At the HSE12s level, trigonal Cu2 P2 Th1 (11-20) (space group P-3m1) (7.9 Å slab) (remark: doubtful: it includes the strain energy of another functional's geometry) shows a surface energy per unit area of 1.08 J/m^2.
According to SevenNet-0 (machine-learned potential), tetragonal Ba2 N2 Ni1 (001) (space group I4/mmm) (12.6 Å slab) has a surface energy per unit area of 0.41 J/m^2.